Simulation summary

Q: What does binary-encounter-Bethe (BEB) theory on Hartree-Fock orbitals with an ωB97M-V threshold give for gaseous Pd(OAc) (name: (acetato)palladium) (remark: not checked against measurements; its ionization threshold is unsure; Hartree-Fock's electronic state may differ from DFT's)?
A: The maximum total electron-impact ionization cross section is 12.6 Å² and the peak position of the electron-impact ionization cross section is 89 eV.

Q: What does RPBE + harmonic transition-state theory on rescaled r2SCAN geometries and vibrations give for oxygen interstitial migration in cubic tungsten (Pm-3n, #223) (H2O and H2 partial pressures of 1 bar each, dilute-solution approximation, compound formation neglected) (remark: the same calculation in r2SCAN missed its lab check on diffusivities)?
A: The base-10 logarithm of the permeability in atoms per meter per second at 100 °C is -26.0, the base-10 logarithm of the permeability in atoms per meter per second at 400 °C is -5.5 and the base-10 logarithm of the permeability in atoms per meter per second at 800 °C is 4.1.

Q: What does binary-encounter-Bethe (BEB) theory on Hartree-Fock orbitals with an ωB97M-V threshold give for gaseous Nb(SiH3)Cl4 (name: tetrachloro(silyl)niobium) (remark: not checked against measurements; Hartree-Fock's electronic state may differ from DFT's)?
A: The ⟨σ_ion v⟩ for Maxwellian electrons at kT_e = 2 eV is 3.4e-16 m³/s, the ⟨σ_ion v⟩ for Maxwellian electrons at kT_e = 3 eV is 3.3e-15 m³/s, the ⟨σ_ion v⟩ for Maxwellian electrons at kT_e = 5 eV is 2.4e-14 m³/s and the ⟨σ_ion v⟩ for Maxwellian electrons at kT_e = 10 eV is 1.3e-13 m³/s.

Q: What does PBEsol on r2SCAN geometries give for molybdenum vacancy (V(Mo)) diffusion in hexagonal molybdenum phosphide (P-6m2, #187) (self-diffusion, X-rich limits taken at the pure elements or where vacancies form spontaneously, without other compounds of the system) (remark: the same calculation in r2SCAN missed its lab check; a structure wasn't relaxed in its final electronic state; a saddle isn't fully relaxed; diffusion in real samples may be far faster)?
A: The diffusion activation energy at the equilibrium vacancy concentration under Mo-rich conditions is 6.56 eV and the diffusion activation energy at the equilibrium vacancy concentration under P-rich conditions is 5.03 eV.

Q: What does r2SCAN + dilute-defect thermodynamics give for interstitial Pt in PtAl (P213) (remark: not checked against measurements)?
A: The effective defect formation energy in the stoichiometric compound at low temperature is 4.29 eV.

Q: What does transition-state theory on rev-vdW-DF2//r2SCAN+rVV10 give for the reaction [C2H2N3]* + MoO2Cl2 → Cl* + [C2H2N3]MoO2Cl at a full inhibitor layer of 1,2,4-triazole (bound by triazole + OH* → C2H2N3* + H2O; 3.4 per nm²), less one molecule per cell, on amorphous SiO2 with 4.1 OH/nm² (10 Pa gas pressure, 1.45 nm² cell) (remark: not checked against measurements; one patch of a glass that a learned potential made; the slab has a lower form; with estimated vibrations)?
A: The log k (base 10, k in s⁻¹) for the surface reaction from the adsorbed state at 400 °C is 4.3.

Task: estimate the CCSD(T)//ωB97X-D3(BJ) result for electron-impact ion-pair formation of Ru⁺ and H⁻ from gas-phase RuH (remark: not checked against measurements; includes a large, rough spin-orbit shift; an atom's spin-orbit lowering may be too small).
Answer: minimum energy thermochemically required for the reaction at 0 K 9.12 eV

Q: What does r2SCAN+rVV10 give for the etch step NF3(g) → F (on 3 Pd) + NF2 (on 1 Pd) (NF3 breaking its N-F bond) on bare Pd(111) (1.05 nm² cell) (remark: not checked against measurements; r2SCAN+rVV10's magnetism here may be an artefact)?
A: The activation barrier relative to the adsorbed state is 0.17 eV, the ETS relative to the separated reactants is -0.24 eV, the backward reaction barrier is 1.66 eV and the effective barrier, defined as the largest rise from any state to a later state is 0.17 eV.

Q: What does r2SCAN meta-GGA give for N on O's site next to interstitial H in cubic Y2O3 (Ia-3) (charge 0)?
A: The net Bader charge of one yttrium atom located 4.7 Å from the centre of the defect is 2.21 e, the net Bader charge of one yttrium atom located 4.8 Å from the centre of the defect is 2.19 e and the net Bader charge of one yttrium atom located 5.5 Å from the centre of the defect is 2.21 e.

Task: estimate the r2SCAN on r2SCAN+rVV10 geometries result for Y(Hf) substitutional point defect at the 180° domain wall with (010) wall plane in FE orthorhombic Pca2_1 HfO2 (defect at (0, 0, 0) of the nonpolar prototype cell, charge state -1, one per 53 Å² of a wall that preserves the tetragonal pattern and polar-layer registry) (remark: not checked against measurements; uncorrected for its images' field, which can attract the wall).
Answer: binding energy of the defect to the domain wall, positive for attraction 0.023 eV and magnitude of the energy change of the defect from one domain to the other 0.001 eV

Q: What does r2SCAN+rVV10//rev-vdW-DF2 give for the reaction Mo((CH3)3CN)(N(CH3)2)2* → Mo(N(CH3)2)2* + (CH3)3CN* on Mo(110) (remark: the same calculation in rev-vdW-DF2 missed its lab check; the saddle has no imaginary mode on a rigid slab)?
A: The reaction barrier measured from the adsorbed reactant is 0.69 eV.

Q: What does r2SCAN+rVV10 give for a Pca2_1 Hf0.5Zr0.5O2 (111) slab in vacuum (6 cation layers) (bare faces, alternately stacked Hf and Zr planes, polar direction parallel to c) (remark: not checked against measurements)?
A: The effective coordination number (ECoN) of cation layer 1 from the positive polar face is 5.6, the effective coordination number (ECoN) of cation layer 2 from the positive polar face is 6.6, the effective coordination number (ECoN) of cation layer 3 from the positive polar face is 6.6, the effective coordination number (ECoN) of cation layer 4 from the positive polar face is 6.6, the effective coordination number (ECoN) of cation layer 5 from the positive polar face is 6.6 and the effective coordination number (ECoN) of cation layer 6 from the positive polar face is 5.7.